[TASK] cubic CaHe2HfF6 [No. 225] (remark: doubtful): orientationally averaged effective hole mass (harmonic average) = 7.858 m_e
[DD-r²SCANH+SOC] rhombohedral ordered AlAs0.2Sb0.8 [No. 160], +2% [1-100] uniaxial strain: calculated Eg = 1.0 eV